r2SCANh gives monoclinic Ag2 Al2 S3 Te1 (C2, #5) a net spin moment of 0.00 Bohr magnetons per atom.
r2SCAN predicts that Ta3C2 (R3m) has a net spin moment of 0.00 Bohr magnetons per atom.
r2SCAN predicts that AgBi11Ta4O28 (P1) has a net spin moment of 0.00 Bohr magnetons per atom.
HSE06 predicts that CaPbO3 (R3c) has a net spin moment of 0.00 Bohr magnetons per atom.
r2SCAN+U gives triclinic Al1 Br6 In1 Ni1 (P-1, #2) (remark: the magnetic order is undecided) a net spin moment of 0.22 Bohr magnetons per atom.
r2SCAN gives hexagonal Li1 N16 Si8 Ti1 W3 (P-6m2, #187) a net spin moment of 0.00 Bohr magnetons per atom.
PBEsol gives rhombohedral Cu5 S3 (R-3m, #166) a net spin moment of 0.00 Bohr magnetons per atom.
r2SCAN predicts that triclinic In1 Mo8 O16 Rb1 (P-1, #2) has a net spin moment of 0.00 Bohr magnetons per atom.
r2SCAN+rVV10 predicts that monoclinic In1 K1 Se4 Y2 (P2/m, #10) has a net spin moment of 0.00 Bohr magnetons per atom.
r2SCAN+rVV10 gives triclinic As2 Ca1 Fe4 O24 S4 (P-1, #2) a net spin moment of 0.00 Bohr magnetons per atom.
r2SCAN predicts that triclinic Ge4 Ir4 O5 (P-1, #2) (remark: the magnetic order is undecided) has a net spin moment of 0.05 Bohr magnetons per atom.
r2SCAN+rVV10 predicts that rhombohedral Ca4 Hf1 P2 Se3 (R-3m, #166) has a net spin moment of 0.00 Bohr magnetons per atom.
HSEsol gives Mg16Cd7GeSe8S16 (Pm) a net spin moment of 0.00 Bohr magnetons per atom.
r2SCAN predicts that orthorhombic dipalladium trioxide (Cmmm, #65) (remark: the magnetic order is undecided) has a net spin moment of 0.03 Bohr magnetons per atom.
r2SCAN+rVV10 gives tetragonal Cd1 Cu2 Ge1 O4 (I-42m, #121) a net spin moment of 0.00 Bohr magnetons per atom.
r2SCAN predicts that tetragonal thorium molybdate (I4/m, #87) has a net spin moment of 0.00 Bohr magnetons per atom.
PBEsol predicts that rhombohedral Cs3 S16 Sc8 Th3 (R-3m, #166) has a net spin moment of 0.00 Bohr magnetons per atom.
r2SCAN predicts that Ag3Bi4AuCr16O56 (I4) has a net spin moment of 0.00 Bohr magnetons per atom.
r2SCAN gives rhombohedral Al2 Mg25 O28 (R-3m, #166) a net spin moment of 0.00 Bohr magnetons per atom.
r2SCAN+rVV10 gives rhombohedral disilicon trioxide (R32, #155) a net spin moment of 0.00 Bohr magnetons per atom.
r2SCAN predicts that rhombohedral N8 Ti7 (R3m, #160) has a net spin moment of 0.00 Bohr magnetons per atom.
r2SCAN predicts that tetragonal Ge1 Ti3 (I-4, #82) (remark: the magnetic order is undecided) has a net spin moment of 0.00 Bohr magnetons per atom.
r2SCAN+rVV10 predicts that rhombohedral Hf1 K2 Li6 Te6 (R-3, #148) has a net spin moment of 0.00 Bohr magnetons per atom.
r2SCAN gives orthorhombic Cd1 S2 Zn1 (Pna21, #33) a net spin moment of 0.00 Bohr magnetons per atom.